Calculated properties

At the r2SCAN ΔSCF level, an arsenic–indium defect pair (As_Te–In_Cd) in sphalerite-type CdTe (charge 0, atom: Cd with 1 As at 2.62 Å and 3 Te at 2.87 to 2.88 Å, 2.6 Å from the defect) (remark: such values missed their lab check, which had only other elements) shows an EB(Cd 3d) − EB(Cd 3d, perfect crystal) of -0.24 eV, an initial-state Cd 3d binding-energy shift with respect to the pristine crystal of -0.20 eV and a screening contribution to the Cd 3d binding-energy shift with respect to the pristine crystal of -0.04 eV.